Simulation summary

| compound | case | theory | remark | O K-edge absorption onset at a cross section of 0.25 Mb [eV] | center of gravity of the O K-edge absorption from 528 to 548 eV [eV] | oxygen K-edge absorption peak energy (1st of 3 peaks) [eV] | energy of the 2nd of 3 peaks in the O K-edge XANES [eV] | energy of the 3rd of 3 peaks in the O K-edge XAS spectrum [eV] |
|---|---|---|---|---|---|---|---|---|
| a-InGaZnO4 (cooling rate 3 K/ps) | O atom (of a hydroxyl; neighbours Zn at 1.97 Å (which has 4 O), Zn at 1.99 Å (5 O); H at 0.972 Å; 0.97 Å from the defect) at interstitial H (charge +1; as a hydroxyl; nearest metals Zn at 2.4 Å, Zn at 2.5 Å, In at 2.7 Å, Ga at 2.7 Å and Zn at 2.8 Å), 1 eV smearing, energy calibration from the experimental ZnO peak position | r²SCAN with half a core hole | such values missed their lab check; a learned potential made the glass; includes a lasting rearrangement of the glass | 533.46 | 540.12 | 538.6 | 541.1 | 544.4 |